Simulation summary

The band of the bend of OH bonded to Si (mixed with the Si-O stretch of OH bonded to Si; the lower in wavenumber of 2 such; 2 modes per cell) at the reacting site after the step O-H* + (O)2Hf(C5H5)(NMe2)* → (O)3Hf(C5H5)* + HNMe2 (earlier: HfCp(NMe2)3 binds at O-H and loses NMe2 as HNMe2, then the grafted group loses NMe2 as HNMe2 to another O-H) on amorphous SiO2 surface carrying 4.1 × 10¹⁴ OH/cm² (1.5 nm² cell) was studied in r²SCAN+rVV10 (remark: such values missed their lab check in r2SCAN+rVV10; one small patch, and a learned potential made the glass; the product may have lower forms), where its intensity-weighted band centre (harmonic) equals 880 1/cm.